Simulation summary

Crystal & Space group & Method & Result \\
\hline
trigonal Cs3Na2NpCl9 & P-3m1 & r2SCAN+U & V/N 32.2 A^3/atom \\
CsKPdH2 & I4mm & DFT-r2SCAN & mean Bader atomic volume of cesium 38.9 Å³; mean Bader atomic volume of potassium 24.1 Å³; mean Bader atomic volume of palladium 32.1 Å³; mean Bader atomic volume of hydrogen 13.5 Å³ \\